## LaCo2GeSi (I4mm)
DFT-PBEsol results
formation energy per atom: -0.62 eV/atom